Computed values

Q: What does LAK ΔSCF on r2SCAN geometries give for an O atom (neighbours In at 2.15 Å (which has 5 O), In at 2.16 Å (6 O), In at 2.18 Å (6 O), In at 2.42 Å (5 O); 2.75 Å from the defect) at an O vacancy (charge 0; the missing O was bonded to 4 In; nearest metals In at 1.8 Å, In at 1.9 Å, In at 2.2 Å, In at 2.9 Å and In at 3.5 Å) in amorphous In2O3 (remark: not checked against measurements; a learned potential made the glass; it may ionize in a larger cell)?
A: The O 1s XPS binding energy shift vs. the mean over O atoms in the defect-free film is -0.04 eV.

Q: What does r2SCAN give for a complex of a P-on-Si substitution and a B-on-Si substitution in sinoite (N2OSi2) (lowest-energy configuration for each charge state) (remark: the supercell may bias an open shell's anisotropy; not checked against measurements)?
A: The min eig(Pij), elastic dipole tensor, q = +1, EF − E_VBM = 0 (positive for expansion) is -18.3 eV, the intermediate principal value of the elastic dipole tensor (positive = expansive) for charge state +1, Fermi level at the VBM is -14.4 eV and the most positive principal value of the elastic dipole tensor for charge state +1, Fermi level pinned at the VBM (positive for an expansive defect) is -12.3 eV.